isolated In_ad on H:Ge(100)-(2×1) (one Ge–H bond per dimer atom) / transition-state theory on PBEsol with r2SCAN+rVV10's prefactor (remark: the same calculation in r2SCAN+rVV10 missed its lab check on barriers) / hop frequency per pathway in the second easiest direction at 25 °C: 91000 s⁻¹ / hop frequency per pathway in the second easiest direction at 100 °C: 2.3e+06 s⁻¹ / hop frequency per pathway in the second easiest direction at 250 °C: 8.8e+07 s⁻¹ / hop frequency per pathway in the second easiest direction at 400 °C: 6.7e+08 s⁻¹
a-GeSe, reaction Ge-Ge + HCl → Ge-Cl + H-Ge of one molecule with one Ge-Ge bond, 3-bond average, typical sites / r2SCAN+rVV10 (remark: barely checked against measurements; a learned potential made the glass; probably about 0.2 eV too low, to judge by coupled cluster on molecules; many such bonds gave no path; at some sites a higher saddle may lie on the way) / ETS (vs. free gas + empty glass): 1.71 eV / ETS − E(lowest state of the molecule beside the bond): 1.47 eV
clean Mo(110), Si atom (in C2H6NSi; bonded to N, and to 3 Mo of the surface) of reacted SiH3(NMe2) (split into C2H6NSi (on Mo) and 3 × H (on Mo)), 0.89 nm⁻² coverage / PBEsol ΔSCF on r2SCAN+rVV10 geometries (remark: its lab check passed, but had no case like this; other products may be lower) / BE(Si 2p3/2) relative to the Fermi edge with single-line experimental calibration: 99.27 eV
fluorinated rutile SnO₂ (110) facet with 9.3 × 10¹⁴ F atoms/cm², reaction Sn* + 4 F* + pyridine(g) → Sn vacancy + SnF4(py)(g) (py = pyridine) at a top Sn atom (originally bonded to 5 O and 1 F), 1.29 nm² surface cell / rev-vdW-DF2//r2SCAN+rVV10 (remark: not checked against measurements; sensitive to the slab's thickness) / overall reaction energy per atom removed: 3.41 eV
(0001) surface of β-Si₃N₄ terminated by NH₂ (6.0 nm⁻²) and NH (6.0 nm⁻²), etch step (*N)SiF3 + Cl2(g) → *NCl + SiClF3(g) (Cl2 breaking the last Si-N back bond; once the site has reacted with 2 HF; the site also has a dative bond), 1.50 nm² surface cell / HSE06-D3(BJ)//r2SCAN+rVV10 (remark: the reference surface relaxed to a lower form) / computed E_gap (thin slab, incl. surface states, before reaction): 4.61 eV / E_HOMO − E_vac of the slab before reaction: -5.58 eV / slab LUMO energy vs. vacuum before the reaction step: -0.98 eV
reaction Hf(cyclo[CCHCHCHCH])CpCl* → Hf(cyclo[CCHCHCHCH])(Cp)* + Cl* on Hf/N-terminated HfN(100) / rev-vdW-DF2 / Hf-Cl separation at the saddle point for the dissociating bond: 3.64 angstrom / imaginary frequency of the transition state (magnitude, rigid slab): 59 1/cm / net Bader charge on the adsorbate in the activated complex: -1.04 e / ZPE correction to the forward barrier: 0.05 eV
shorted FeCAP made of (001)-oriented Pca21 Hf₀.₅Zr₀.₅O₂ and W(110) electrodes, 8 cation planes thick, ordered alloy, bcc W strained to fit the film, abrupt single-domain model, polarization counted from cubic fluorite, with Mo in place of all the outermost cations and 1 O added for each outermost cation at its top interface / RPBE on r2SCAN+rVV10 geometries (remark: not checked against measurements; an energy is sensitive to spin) / energy per unit area for upward polarization relative to downward: -0.82 J/m2
hexagonal NbN (P-6m2, no. 187), Cl interstitial defect (Clᵢ), lowest-energy site, Cl kicks out N and occupies its site, Cl coordinated by 6 Nb and 9 N, host N displaced off-lattice / DFT-r2SCAN / q_Bader(Cl): -0.94 e / chlorine atomic volume V from Bader partitioning: 13.5 Å3
otherwise uncovered Si₀.₅Ge₀.₅(001)-2×1, commensurate with the silicon lattice at −2.0% strain, reaction SiHCl* → SiH* + Cl* (decomposition of an adsorbed fragment; the group's Cl moves to a surface Si atom that is two bonds from its site) bridging the two atoms of one dimer (Si and Si), 2.36 nm² surface cell / transition-state theory on HSE06-D3(BJ)//r2SCAN+rVV10 (remark: r2SCAN+rVV10 missed its lab check on barriers; may be too high, as neighbouring dimers tilt alike at a saddle; one random arrangement of the alloy) / log10[k(400 °C)/s⁻¹]: 7.0 / log10[k(600 °C)/s⁻¹]: 8.3 / log10[k(800 °C)/s⁻¹]: 9.1 / log10[k(1000 °C)/s⁻¹]: 9.7
gallium zinc oxide (amorphous, 5 Ga per 1 Zn), O atom (of a hydroxyl; neighbours Ga at 1.83 Å (which has 4 O), Ga at 2.06 Å (5 O); H at 0.973 Å; 0.97 Å from the defect) at interstitial H (charge +1; as a hydroxyl; nearest metals Ga at 2.4 Å, Zn at 2.6 Å, Ga at 2.6 Å, Zn at 3.1 Å and Ga at 3.1 Å) / HSE06 on r2SCAN geometries (remark: such values missed their lab check; a learned potential made the glass; includes a lasting rearrangement of the glass; the sign means little, as η is near 1) / ¹⁷O NMR quadrupolar coupling parameter C_Q: 6.93 MHz / electric field gradient asymmetry parameter: 0.92
first intermediate of Ga–N bond scission in GaCl₂(H₂O)-NHGa(OH)₂(H₂O) (GaN cluster model) by aqueous HF₂⁻, 3 further explicit waters, etchant at 1 mol/L, a path on which the metal first binds the new group; at this point: with the bond whole and a new group other than water on the metal / ωB97M-V/SMD//B3LYP-D4 / bond order (Wiberg) of the Ga–N linkage to the departing fragment: 0.52 / intrinsic atomic orbital (IAO) charge on the Ga center: 1.08 e / IAO atomic charge on the departing N atom: -0.94 e / WBI of the newly formed Ga–F bond: 0.51
gaseous Ti(CH2Ph)Cl3, name: (benzyl)trichlorotitanium / binary-encounter-Bethe (BEB) theory on G0W0 levels//ωB97X-D3(BJ) (remark: not checked against measurements) / maximum total electron ionization cross section σ_max: 30.3 Å² / electron energy E_max at peak ionization cross section: 71 eV
TaSi2 (P6222), K migration by the vacancy mechanism, on Si's site, paired with a vacancy of Si, rich limits set by the pure elements or spontaneous vacancies, ignoring other compounds / optB86b-vdW on r2SCAN geometries (remark: the same calculation in r2SCAN missed its lab check; diffusion in real samples may be far faster) / diffusion activation energy at the equilibrium vacancy concentration under Ta-rich conditions: 1.88 eV / diffusion activation energy at the equilibrium vacancy concentration under Si-rich conditions: 2.56 eV
PdSi (Pnma), MnP-type structure, axes b < a < c, in shear on (001) along [010], other stresses relaxed / DFT-r2SCAN (remark: not checked against measurements; approximate; only a few wavevectors were tested) / σ_true at first loss of stability (by phonon softening): 7.57 GPa / engineering shear strain at which the crystal first becomes unstable: 17.4 %
trigonal Ni₂Al₃ (P-3m1, no. 164), N at a vacancy of Ni near Ni on Al's site, one Al(2d) atom replaced / r2SCAN + defect scattering theory (remark: not checked against measurements; another form has nearly the same energy) / orientationally averaged specific residual resistivity (dilute limit): 40.0 μΩ cm per at.% / dρ_0,a/dc (c → 0): 32.9 μΩ cm per at.% / specific residual resistivity along the c axis (dilute limit): 54.3 μΩ cm per at.%
SnSSe on ZrS₂ with the Se plane at the interface (Se-Sn-S upward), midway between AbC AcB and AbC BaC stacking, stacking notation starts at the bottom, capitals mark anions, common in-plane lattice imposed on the layers / HSE06-D3(BJ) on r2SCAN+rVV10 geometries (remark: not checked against measurements) / electrostatic potential offset between vacuum plateaus (top minus bottom): -290.3 mV